- Ba₃HfZr₂O₉ (Cmmm, #65), under biaxial strain of +3% in the (001) plane, other dimensions fixed: GGA-PBEsol strain energy 29.75 meV per atom, average of the two in-plane principal stresses (tension taken as positive) 10.35 GPa
- Ba₂ZrPbO₆ (P4/mmm, #123), ε_[001] = +3%, uniaxial: PET-OMAD-S+D3(BJ) (machine-learned potential) strain energy 9.068 meV per atom, uniaxial stress (+ tensile, − compressive) 6.249 GPa
- NaSi (C2/c), +1.6% biaxial strain in the (001) plane: SevenNet-l3i5+D3(BJ) (machine-learned potential) strain energy 1.288 meV per atom, average of the two in-plane principal stresses (tension taken as positive) 0.573 GPa
- Al₂NP (P3m1, #156), ε = +2.4% along [1-100], all other strain components zero: GGA-PBE strain energy 4.808 meV per atom, uniaxial stress (+ tensile, − compressive) 4.227 GPa
- HfSSe (P21/m), -0.8% uniaxial strain along [001]: SevenNet-l3i5+D3(BJ) (machine-learned potential) strain energy 0.464 meV per atom, uniaxial stress (+ tensile, − compressive) -0.793 GPa
- GeSi₂O₆ (C222, #21), under biaxial strain of +2.4% in the (001) plane, other dimensions fixed: CHGNet 0.3.0 (machine-learned potential) strain energy 11.28 meV per atom, average of the two in-plane principal stresses (tension taken as positive) 4.920 GPa
- Nb₂WCrN₄ (Amm2, #38), under biaxial strain of +2% in the (001) plane, other dimensions fixed: PET-OMat-S (machine-learned potential) strain energy 18.43 meV per atom, average of the two in-plane principal stresses (tension taken as positive) 13.65 GPa
- ordered ZnS₀.₆₂₅Se₀.₃₇₅ (P3m1, #156), +3% equibiaxial strain in (0001): Stillinger-Weber (force field) strain energy 15.44 meV per atom, average of the two in-plane principal stresses (tension taken as positive) 3.920 GPa
- LaCoO₃ (Imma, #74), -4.5% equibiaxial strain in (010): CHGNet 0.3.0 (machine-learned potential) strain energy 23.15 meV per atom, average of the two in-plane principal stresses (tension taken as positive) -6.743 GPa
- Nb₃V₃S₈ (Pm, #6), under biaxial strain of +2.4% in the (100) plane, other dimensions fixed: MACE-MPA-0 (machine-learned potential) strain energy 11.39 meV per atom, average of the two in-plane principal stresses (tension taken as positive) 3.867 GPa
- NaLiSiH₆ (F-43m, #216), ε_[111] = -0.5%, uniaxial: GGA-PBE strain energy 0.069 meV per atom, uniaxial stress (+ tensile, − compressive) -0.265 GPa
- TaNbP2 (Imm2), +4.5% uniaxial strain along [010], other dimensions held: r²SCAN strain energy 33.05 meV per atom, uniaxial stress (+ tensile, − compressive) 14.32 GPa
- rock-salt CsCl, ε_[111] = -0.5%, uniaxial: CHGNet 0.3.0 (machine-learned potential) strain energy 0.040 meV per atom, uniaxial stress (+ tensile, − compressive) -0.055 GPa
- Ge₂Si₃C₃Sn₂ (R3m, #160), under biaxial strain of +2.4% in the (0001) plane, other dimensions fixed: MACE-MPA-0 (machine-learned potential) strain energy 13.21 meV per atom, average of the two in-plane principal stresses (tension taken as positive) 4.762 GPa
- ordered HfS₁.₂Se₀.₈ (P3m1, #156), +1% equibiaxial strain in (0001): SevenNet-0+D3(BJ) (machine-learned potential) strain energy 1.960 meV per atom, average of the two in-plane principal stresses (tension taken as positive) 1.394 GPa
- Ge₃C (C2/m, #12), -2% equibiaxial strain in (010): SevenNet-0 (machine-learned potential) strain energy 3.297 meV per atom, average of the two in-plane principal stresses (tension taken as positive) -1.548 GPa
- FeCo₂Ni₃ (P2/m, #10), +0.5% equibiaxial strain in (001): EAM (force field) strain energy 0.667 meV per atom, average of the two in-plane principal stresses (tension taken as positive) 1.738 GPa
- Hf3ZrSe8, sheet, +2.25% biaxial strain in its plane: r²SCAN strain energy 10.79 meV per atom, avg. in-plane σ_2D (tension > 0) 1.835 N/m
- Li₄NCl (R-3m, #166), under biaxial strain of -3% in the (0001) plane, other dimensions fixed: GGA-PBEsol strain energy 10.31 meV per atom, average of the two in-plane principal stresses (tension taken as positive) -4.310 GPa
- K₃S₂O (P3, #143), -1.6% equibiaxial strain in (0001): SevenNet-l3i5 (machine-learned potential) strain energy 2.064 meV per atom, average of the two in-plane principal stresses (tension taken as positive) -0.766 GPa
- Pb₂HfTiO₆ (I4/m, #87), ε_[100] = -3%, uniaxial: MACE-MPA-0 (machine-learned potential) strain energy 7.400 meV per atom, uniaxial stress (+ tensile, − compressive) -5.971 GPa
- MgCd₂S₃ (P6₃mc, #186), +2% equibiaxial strain in (10-10): r²SCAN strain energy 4.697 meV per atom, average of the two in-plane principal stresses (tension taken as positive) 1.642 GPa
- rock-salt AgCl (Fm-3m), +2.25% shear strain between [110] and [001]: GGA-PBE strain energy 0.222 meV per atom, shear stress 0.141 GPa
- Ba₃ZrTi₂O₉ (P4/mmm, #123), +0.5% equibiaxial strain in (001): rigid-ion Morse (force field) strain energy 0.614 meV per atom, average of the two in-plane principal stresses (tension taken as positive) 1.445 GPa